formula, case, functional, density of electronic states g(E) within roughly 0.2 eV on either side of the Fermi level [states/eV per atom]
CoNiGeSi3, "(11-20) slab, about 8 Å thick, with Ir for the outermost Co", DFT-PBE, 0.370